{"formula": "(101)-oriented alpha-cristobalite SiO2 with 4.9 Q3 Si-OH surface sites per nm²", "case": "band of the skeletal bend at CH bonded to two C and Hf (the 2nd highest in wavenumber of 3 such; 2 modes per cell) at the reacting site after the step O-H* + Hf(MeCp)2Me(OMe) → O-Hf(MeCp)2Me* + MeOH, 1.6 nm² supercell", "xc": "DFT-PBEsol", "remark": "not checked against measurements; the product may have lower forms", "IR intensity per cell with the field normal to the surface [km/mol]": 0.2}